DFT results

formula & symmetry & method & result \\
\hline
Ag6SnTe4 & Fmm2 & r²SCAN+rVV10 & 11 component of the elastic stiffness tensor in Voigt notation 58.1 GPa; 12 component of the elastic stiffness tensor in Voigt notation 41.4 GPa; 13 component of the elastic stiffness tensor in Voigt notation 43.0 GPa; 22 component of the elastic stiffness tensor in Voigt notation 67.8 GPa; 23 component of the elastic stiffness tensor in Voigt notation 47.7 GPa; 33 component of the elastic stiffness tensor in Voigt notation 81.5 GPa \\
YTaC2 & Pnma & r2SCAN & yttrium 4d density of states at the Fermi energy per eV per yttrium atom 0.27; tantalum 5d density of states at the Fermi energy per eV per tantalum atom 0.32; carbon 2p density of states at the Fermi energy per eV per carbon atom 0.17 \\